trigonal MgYCuP2 [P3m1] | PET-OMat-S (machine-learned potential) | single-crystal elastic constant C44: 38.27 GPa | isotropic Poisson ratio (VRH): 0.251 | longitudinal wave velocity of the polycrystalline aggregate: 5.390 km/s | polycrystalline transverse sound velocity: 3.107 km/s | ΘD (elastic): 384.4 K
rhombohedral MgNi2Cu3 [R-3m], (0001)-oriented surface, film 6.3 angstroms in thickness | GGA-PBEsol | work function φ: 4.4 eV